formula; symmetry; system; functional; remark; result
otherwise H-terminated Si(110); -; reaction Cl* + H* → HCl(g) (recombinative desorption) at two top atoms that surface each other across a trough (Si-Cl and Si-H), lateral cell area of 1.25 nm²; r2SCAN+rVV10; this method missed its lab check on barriers; "E_a 2.96 eV; ΔE‡_rev (adsorbed products) 0.07 eV; overall barrier height, largest energy difference between any state and a later, higher one, counting desorption 3.12 eV"
amorphous In-Ga-Zn oxide (In:Ga:Zn = 1:1:2); -; "O atom (of a hydroxyl; neighbours Zn at 2.03 Å (which has 4 O), Zn at 2.07 Å (4 O), In at 2.27 Å (6 O); H at 0.988 Å; 0.99 Å from the defect) at interstitial H (charge +1; as a hydroxyl; nearest metals Zn at 2.2 Å, Zn at 2.5 Å, Zn at 2.5 Å, In at 2.7 Å and Zn at 3.1 Å)"; r2SCAN with a full core hole; "such values missed their lab check; a learned potential made the glass"; "oxygen K-edge absorption threshold shift ΔE relative to the same atom in the absence of the defect 2.09 eV; O K-edge absorption centroid shift relative to the same atom without the defect 0.99 eV"
aqueous Si-O scission with NH2O⁻ as the etching species (Si(OH)2F-OSiH3 cluster for SiO2); -; plus 3 explicit H2O, etchant conc. 1 M, proceeding associatively; r2SCAN-D4/SMD//B3LYP-D4; this method missed its lab check; "Gibbs energy of activation at 25 °C taken as the largest increase from the reactants or any preceding minimum 62.8 kJ/mol; log₁₀(k_TST/s⁻¹) per bond (25 °C, [etchant] = 1 M) 1.8"
titanium diboride; P6/mmm, hexagonal; migration of the Mo interstitial; DFT-r2SCAN; not checked against measurements; "in-plane migration barrier, (001) plane 0.92 eV; E_m (3D) 1.91 eV; relative energy of the true interstitial configuration, referenced to the most stable configuration with the atom on a host site 0.15 eV; activation energy for migration as a true interstitial, with no stop on a host atom's site 0.76 eV"
shorted PbTiO3 FeCAP (P4mm phase, (001) orientation) with SrO-terminated SrRuO3(001) on both sides; -; TiO2-terminated film of 17 cation planes under -1% biaxial strain, cubic perovskite SrRuO3 electrodes coherently strained to the film, sharp interfaces, monodomain; LDA on r2SCAN+rVV10 geometries; "the same calculation in HSE06 missed its lab check; sensitive to spin; carriers spilled into the film in r2SCAN+rVV10, so barriers and fields reflect a pinned band edge, not the interface"; "electron Schottky barrier height with polarization pointing away from the interface 1.16 eV; electron Schottky barrier height with polarization pointing toward the interface -0.29 eV; φ_Bp at the interface where P points from the electrode into the film 0.36 eV; p-type SBH (polarization into the interface) 1.80 eV"
clean ruthenium (0001) surface; -; "reaction Hf(NMe2)4 → Hf(NMe2)3* + NMe2* (Hf(NMe2)4 = tetrakis(dimethylamido)hafnium) at a full inhibitor layer of aniline (bound by aniline → C6H6N* + ½ H2; 1.9 per nm²), slab cell with a surface area of 1.57 nm²"; r2SCAN+rVV10; "not checked against measurements; from a constrained structure, not a true saddle"; "E_TS relative to the separated reactants 0.29 eV; activation barrier relative to the adsorbed state 1.43 eV; transition-state energy difference between the inhibited and uninhibited surfaces (inhibited − uninhibited, each at its best site) 3.48 eV"
amorphous SiO2 with 4.1 OH per nm²; -; "reaction O-H* + HfCpCl3 → O-HfCl3* + CpH (HfCpCl3 = trichloro(cyclopentadienyl)hafnium) at a full inhibitor layer of acetic acid (bound by AcOH + OH* → C2H3O2* + H2O; 3.4 per nm²), less one molecule per cell,, 1.45 nm² cell"; r2SCAN+rVV10; "not checked against measurements; one patch of a glass that a learned potential made; the slab has a lower form"; "E_TS relative to the separated reactants 0.39 eV; activation barrier relative to the adsorbed state 1.33 eV; transition-state energy difference between the inhibited and uninhibited surfaces (inhibited − uninhibited, each at its best site) 0.42 eV; energy change of reaction from isolated reactants to adsorbed products -0.87 eV; ΔE, separated reactants → separated products -0.68 eV"
cubic yttrium oxide; Ia-3, cubic; complex of an O self-interstitial and an O self-interstitial, lowest-energy structure taken separately for each charge; DD-r2SCAN; not checked against measurements; "lowest principal value of the force dipole tensor at defect charge q = -2, Fermi level at the top of the valence band (positive when it dilates the crystal) 12.6 eV; intermediate principal component of the defect elastic dipole in charge state -2, Fermi energy at the valence-band maximum, positive for a defect that expands the host 16.9 eV; largest elastic dipole eigenvalue at charge -2, Fermi energy at the valence-band maximum (positive if the lattice expands) 22.5 eV"
amorphous InZnO_x (In/Zn = 1/3); -; "O atom (bonded to 2 In and 2 Zn; 2.57 Å from the defect) at interstitial H (charge -1; as H on metal; nearest metals In at 2.0 Å, In at 2.1 Å, Zn at 2.4 Å, Zn at 2.6 Å and Zn at 2.7 Å)"; HSE06 on r2SCAN geometries; "such values missed their lab check; a learned potential made the glass; usually not the lowest form at this charge"; C_Q (e²qQ/h) of ¹⁷O 3.80 MHz
clean tungsten (110) surface; -; "reaction MoCl5 → MoCl4* + Cl* at a full inhibitor layer of 3-hexyne (bound by hexyne → C6H9* + ½ H2; 3.4 per nm²), slab cell with a surface area of 1.48 nm²"; optB88-vdW//r2SCAN+rVV10; "not checked against measurements; the inhibitors move aside, over an unknown barrier; the top may be a constrained point on the way into the layer"; "E_TS relative to the separated reactants 0.40 eV; transition-state energy difference between the inhibited and uninhibited surfaces (inhibited − uninhibited, each at its best site) 6.40 eV"
amorphous InGaZnO4; -; "O atom (bonded to 1 In and 3 Zn; 3.63 Å from the defect) at interstitial H (charge +1; as a hydroxyl; nearest metals Ga at 2.4 Å, Ga at 2.5 Å, In at 2.5 Å, In at 2.6 Å and Zn at 3.3 Å)"; HSE06 on r2SCAN geometries; "such values missed their lab check; a learned potential made the glass"; C_Q (e²qQ/h) of ¹⁷O 1.98 MHz
NbCl5(ads) on bare cubic-phase TaN(100), distorted; -; intact molecule, surface coverage 0.65 nm^-2; vdW-DF2; "the same calculation in r2SCAN+rVV10 missed its lab check; the clean slab has a lower form in this method; distant slab atoms move, so it may depend on the cell's size; the thin slab distorts; the surface is metastable, as it has a lower form"; ΔE_ads (negative means binding) -4.76 eV
a-SiOCN (11 at.% H, Si40O40N18C10H14 supercell); -; reaction Si-N + HCl → Si-Cl + H-N of one molecule with one Si-N bond, on average for 3 bonds taken as representative; r2SCAN on r2SCAN+rVV10 geometries; "the same calculation in r2SCAN+rVV10 missed its lab check on reaction energies; the glass is a bond-switching model; many such bonds gave no path; at some sites the attacked bond doesn't fully break"; reaction energy ΔE referenced to the isolated molecule and the bare glass, negative if favorable 1.24 eV
the sublimation ZnCl2(s) → ZnCl2(g); -; framework structure, space group I-42d, 2 formula units per primitive cell; r2SCAN+rVV10//rev-vdW-DF2; the same calculation in rev-vdW-DF2 missed its lab check on differences between like compounds; "electronic sublimation energy (no vibrational corrections) 155.9 kJ/mol; ΔH_sub(298 K) 152.4 kJ/mol"
reaction SiC* → C* + Si* on Si-terminated C54-TiSi2(111); -; -; rev-vdW-DF2; "not checked against measurements; the surface itself rearranges"; Δ_rE for separately adsorbed species 0.58 eV
gaseous Ga(CF3)⁺; -; doublet, cation of: (trifluoromethyl)gallium; ωB97X-D3(BJ); -; Ga–C separation 2.569 Å